* Si(110)–H (one H per top Si atom) modified by 6.4 nm⁻² of added H, recoil ejection of H from the surface, 4.058 eV primary knock-on atom H in the topmost position, 1 H–Si bond to the slab, directed along the normal toward vacuum, 1.25 nm² cell, 0 K, one simulation: r2SCAN molecular dynamics restoring force on the hydrogen atom at t = 2.03 fs 3.07 eV/Å, restoring force on the hydrogen atom at t = 4.65 fs 2.63 eV/Å, restoring force on the hydrogen atom at t = 8.53 fs 0.91 eV/Å, restoring force on the hydrogen atom at t = 13.98 fs 0.39 eV/Å
* bare p(2×2) buckled-dimer (100) surface of germanium modified by adding 0.8 HF per square nanometer, recoil ejection of H from the surface, individual trajectory of hydrogen recoiling perpendicularly outward from 0.14 Å below the slab's highest atom, initial kinetic energy 3.259 eV, 1 H–Ge bond to the surface, 0 K, 1.28 nm² cell: r2SCAN molecular dynamics restoring force on the hydrogen atom at t = 2.29 fs 2.67 eV/Å, restoring force on the hydrogen atom at t = 5.35 fs 2.12 eV/Å, restoring force on the hydrogen atom at t = 9.99 fs 0.66 eV/Å, restoring force on the hydrogen atom at t = 16.61 fs 0.26 eV/Å